r2SCAN+U predicts that the (10-14) surface of FeIn(BO3)2 (R-3) (ending in O over O and FeInB2O2, from the bulk band edges) has an ionization energy of 7.60 eV.

r²SCAN predicts that scheelite-type sodium perrhenate (112) (O termination above O, O and O, from the bulk band edges) has an ionization energy of 8.37 eV.

r²SCAN predicts that the (010) surface of MgCrO4 (C2/m) (ending in 2 O (out of 6 O) over Mg, Cr, 4 O (out of 6 O) and Mg2Cr2O4, from the bulk band edges) has an ionization energy of 7.47 eV.

HSE06 predicts that the (101) face of YOF (yttrium oxyfluoride) (Pnma) (F termination above F, from the bulk band edges) has an ionization energy of 7.88 eV.

r2SCAN+U predicts that CaFeF₅ (10-4) (P2₁/c) (half a plane of F termination above half a plane of CaFeF, half a plane of F and 2 F, from the bulk band edges) has an ionization energy of 8.11 eV.

r²SCAN gives the (100) surface of Ba5Ti2N6 (P-1) (ending in Ba over Ba, from the bulk band edges) an ionization energy of 1.80 eV.

r²SCAN gives alpha-cesium pentaborate (100) (O termination above O and BO, from the bulk band edges) an ionization energy of 8.17 eV.

r²SCAN gives B₂AsP (100) (P-4m2) (BAs termination above BP, from the bulk band edges) an ionization energy of 5.35 eV.

HSE06 predicts that La₃AuSiS₇ (11-20) (P6₃) (La termination above S, La and 2 S, from the bulk band edges) has an ionization energy of 4.59 eV.

r²SCAN gives gamma-manganese tetraphosphide (110) (P termination above P, P, P and MnP₂, from the bulk band edges) an ionization energy of 5.25 eV.

HSE06 gives ordered Ba₂SiTe₂.₅Se₁.₅ (100) (P1) (Se (out of TeSe) termination above Ba₂SiTe₂ and 2 Se, from the bulk band edges) an ionization energy of 5.53 eV.

HSE06 predicts that the (311) surface of Ta2O5 (C2/m) (ending in half a plane of O over Ta, half a plane of O and O, from the bulk band edges) has an ionization energy of 9.95 eV.

HSE06 predicts that the (11-1) face of KLiYF₅ (KLYF) (P2₁/c) (2 F termination above K, from the bulk band edges) has an ionization energy of 9.02 eV.

HSE06 gives Y₃AgO₆ (01-1) (P-1) (half a plane of AgO₂ termination above Y, from the bulk band edges) an ionization energy of 6.66 eV.

r²SCAN predicts that ZrGe₂O₆ (100) (C2/c) (O termination above Ge, O and O, from the bulk band edges) has an ionization energy of 8.59 eV.

HSE06 gives the (001) face of Cs₂ZnCl₄ (cesium tetrachlorozincate) (Pnma) (Cs termination above 2 Cl, from the bulk band edges) an ionization energy of 7.13 eV.

HSE06 predicts that Mg₂ScTaO₆ (11-20) (R3) (O termination above O and O, from the bulk band edges) has an ionization energy of 8.21 eV.

r2SCAN+rVV10 predicts that ZnInGaTeSe₃ (001) (P1) (half a plane of Te termination above Se, from the bulk band edges) has an ionization energy of 6.08 eV.

r²SCAN predicts that the (001) surface of BeO (P42/mnm) (ending in BeO over BeO, from the bulk band edges) has an ionization energy of 7.53 eV.

As measured, BaO (Fm-3m) has an ionisation energy of 5 eV (photoemission threshold). r²SCAN predicts that rock salt barium oxide (100) (Fm-3m) (BaO termination above BaO, from the bulk band edges) has an ionization energy of 3.11 eV.

r2SCAN+rVV10 predicts that Cd₃BeTe₄ (210) (P-43m) (Be (out of CdBe) termination above Te, half a plane of Cd and Te, from the bulk band edges) has an ionization energy of 5.39 eV.

HSE06 gives Li₂CuW₂O₈ (2-10) (P-1) (O (out of CuO₄) termination above Li (out of LiO₂), 2 O (out of LiO₂), W, CuO₃ (out of CuO₄) and W, from the bulk band edges) an ionization energy of 8.46 eV.

HSE06 predicts that CuTi(PO₄)₂ (011) (P2₁/m) (half a plane of O termination above Cu, half a plane of O and P, from the bulk band edges) has an ionization energy of 9.95 eV.

HSE06 gives CaNb₂O₃(PO₄)₂ (100) (C2/c) (half a plane of CaO termination above O, from the bulk band edges) an ionization energy of 7.35 eV.